Simulation summary

(001)-oriented GeSiO$_4$ surface [C2, monoclinic], 19.0 Å film by HSE06@PBE -> VBM depth below vacuum 9.49 eV
(010)-oriented SnSiO$_4$ surface [Cmmm, orthorhombic], 6.4 Å film by DFT (PBEsol) -> CBM depth below vacuum 5.93 eV
tantalum tungsten sulfide (TaW$_3$S$_8$) [Pmm2, orthorhombic], Bi$_{W}$ (site 3 of 3), 1 in 6 by r2SCAN+D3(BJ) -> unit-cell parameter a 3.312 Å, b 12.13 Å, lattice parameter c 5.745 Å, mean dopant–neighbour distance over the 6 closest atoms 2.629 Å, change in cell volume per atom 5.454 %
LaOBiSe$_2$, freestanding sheet by DFT (r2SCAN) (remark: doubtful: it includes the strain energy of another functional's geometry) -> formation energy -1.91 eV/atom
intermetallic CoAgCu$_2$ [P$\bar{6}$m2, hexagonal] by DFT (PBEsol) -> incompressibility 160 GPa
Ge$_{15}$Si [P3m1, trigonal], Vac$_{Ge}^{0}$ (site 10 of 15), 48-atom cell by DFT (PBEsol) -> calculated energy gap between occupied and unoccupied states 0.000 eV
cristobalite-type BPO4 [I-4] by vdW-DF-cx -> calculated largest energy gap near the Fermi level 7.750 eV, calculated energy gap between occupied and unoccupied states 7.750 eV
hafnium vanadium sulfide (HfVS$_4$), freestanding sheet by HSEsol -> largest on-site spin moment 1.110 μ_B
tantalum niobium carbide (TaNbC$_2$) [P3m1, trigonal], Sc$_{Ta}$, 1 in 9 by DFT (PBE) -> energy of substitution 0.74 eV
(100)-oriented intermetallic Li$_4$Mg surface [C2/m, monoclinic], 6.8 Å film by DFT (PBE) (remark: doubtful: it includes the strain energy of another functional's geometry) -> surface formation energy 0.56 J/m^2
zinc aluminum gallium oxide (Zn$_3$AlGaO$_6$) [Pm, monoclinic] by SevenNet-l3i5 (machine-learned potential) -> formation energy -1.84 eV/atom
cadmium zinc oxide (CdZnO$_2$) [R3m, rhombohedral], Al$_{Cd}$, 1 in 7 by DFT (PBEsol) -> unit-cell parameter a 3.344 Å, lattice parameter c 16.61 Å, mean dopant–neighbour distance over the 4 closest atoms 1.789 Å, change in cell volume per atom -2.795 %
Sn$_3$S$_5$Se [P3m1, trigonal], Bi$_{S}$ (site 2 of 5), 1 in 20 by PBE+D3(BJ) -> unit-cell parameter a 3.705 Å, lattice parameter c 17.81 Å, mean dopant–neighbour distance over the 3 closest atoms 3.043 Å, change in cell volume per atom 1.599 %
silicon dioxide (SiO$_2$), slab model of the (001) surface, about 9 Å thick by DFT (PBE) -> calculated E$_g$ (direct) 3.742 eV
tungsten molybdenum selenide (W$_3$MoSe$_8$) [P$\bar{6}$m2, hexagonal] by rev-vdW-DF2 -> unit-cell parameter a 3.302 Å, lattice parameter c 26.15 Å
(111)-oriented α-elemental iron surface, 5.6 Å film by WC (remark: doubtful: it includes the strain energy of another functional's geometry) -> surface formation energy 3.24 J/m^2 [observed: Fe (δ, Im-3m): mean surface energy = 1.91 J/m² (at melting point, in argon, zero creep)]
titanium molybdenum nitride (TiMo$_3$N$_2$) [Imm2, orthorhombic] by DFT (r2SCAN) -> density of electronic states g(E) within roughly 0.2 eV on either side of the Fermi level 0.349 states/eV per atom
rutile germanium oxide [P4$_2$/mnm, tetragonal], Vac$_{O}^{0}$, under -2% of biaxial strain in the (001) plane, 24-atom cell by DFT (PBE) -> avg. 1NN radial relaxation around the defect (+ outward, − inward) -0.058 Å, maximum atomic displacement in the host lattice 0.095 Å
CaMgGe [F-43m], (110) surface, 9.6 Å film by WC -> calculated band gap 0.79 eV
(11$\bar{2}$0)-oriented Hg$_2$Zn$_2$S$_3$Se surface [P3m1, trigonal], 4.1 Å film by DFT (PBE) -> VBM depth below vacuum 5.79 eV
Zr$_2$Pt$_2$SiGe$_3$ [Pm, monoclinic] by DFT (PBE) -> crystallographic density D$_x$ 9.555 g/cm^3, average distance from each atom to its closest neighbor 2.581 Å, unit-cell parameter a 5.604 Å, b 4.079 Å, lattice parameter c 6.225 Å, angle between the a and c axes of the conventional cell 91.23 degrees
barium lead tin oxide (BaPbSn$_2$O$_6$) [I$\bar{4}$2m, tetragonal] by SevenNet-0 (machine-learned potential) -> highest Gamma-point phonon wavenumber of the calculated cell 697.0 cm^-1
CSi$_7$ [P$\bar{4}$m2, tetragonal], P$_{Si}$ (site 2 of 4), 1 in 28 by DFT (r2SCAN) -> density of electronic states g(E) within roughly 0.4 eV on either side of the Fermi level 0.107 states/eV per atom
HfTi$_3$CN [Amm2, orthorhombic], Zr$_{Hf}$, 1 in 4 by DFT (PBEsol) -> density of electronic states g(E) within roughly 0.4 eV on either side of the Fermi level 0.580 states/eV per atom